First-principles data

TiSn2S2Se4 in P3m1, no. 156, uniaxial [11-20] strain of +1%
functional: PBE+D3(BJ)
energy relative to the unstrained cell: 0.714 meV/atom
uniaxial stress, positive in tension: 0.978 GPa

WRuIrCo in Pmmm, no. 47, uniaxial [100] strain of -1.5%
functional: MACE-MPA-0 (machine-learned potential)
energy relative to the unstrained cell: 2.747 meV/atom
uniaxial stress, positive in tension: -4.227 GPa

HfTiN2 in P4/mmm, no. 123, applied [110]–[001] shear of +3%
functional: SevenNet-0 (machine-learned potential)
energy relative to the unstrained cell: 2.399 meV/atom
shear stress: 2.397 GPa

Ti3NiSi4 in Pmc2_1, no. 26, (001) in-plane biaxial strain of +1%, no out-of-plane cell relaxation
functional: PET-MAD-S 1.6 (machine-learned potential)
energy relative to the unstrained cell: 2.846 meV/atom
mean in-plane stress, positive in tension: 3.102 GPa